DFT results

| Compound | Case | Method | Remark | Zero-point vibrational energy correction to the activation energy of diffusion [eV] |
|---|---|---|---|---|
| added carbon atom in amorphous Ti$_{35}$Al$_{15}$N$_{50}$ | avg. across cells | DFT-r2SCAN | not checked against measurements; the glass itself settled at a saddle, which makes this unsure; a most stable site has a host atom moved to another place, and a lower one may have been missed; a site's energy may be too low, if the glass itself settled; an unconverged hop may be higher; the glass itself settled at a site, which makes this unsure; a learned potential made the glass | -0.02 |